1. Nb$_{6}$CN$_{5}$ in No. 10: DFT-PBEsol density of electronic states g(E) within roughly 0.4 eV on either side of the Fermi level 0.428 states/eV per atom
2. Sn$_{2}$Ge$_{5}$Te$_{7}$ in No. 12: PET-OMAD-S (machine-learned potential) (remark: without LO-TO splitting) highest Γ-point phonon frequency 145 cm^-1
3. Co$_{4}$MoTi in No. 216: EAM (force field) cell volume per atom 13.1 Å3/atom
4. In$_{6}$Se$_{5}$S, 2D slab, isotropic in-plane strain of -1%: DFT-r2SCAN average nearest-neighbor distance 2.611 angstrom, height difference Δz between the highest and lowest atoms 5.420 angstrom, shortest S–X distance (X in the first shell) 2.529 angstrom, longest S bond length in the first coordination shell 2.540 angstrom
5. Zn$_{3}$Mg$_{2}$O$_{5}$ in No. 160, pressure: 4 GPa: vdW-DF2 direction-averaged hole mass m$_{h}$ (harmonic mean) 0.871 m₀
6. WTi in No. 65, (001) in-plane biaxial strain of -3%: DFT-PBE softest optical mode frequency at q = 0 (negative if unstable) 146.0 cm^-1
7. MoW$_{2}$Nb$_{3}$ in No. 156: DFT-PBE density of electronic states g(E) within roughly 0.2 eV on either side of the Fermi level 0.649 states/eV per atom
8. WHfSe$_{5}$ in No. 107: DFT-r2SCAN density of electronic states g(E) within roughly 0.2 eV on either side of the Fermi level 0.556 states/eV per atom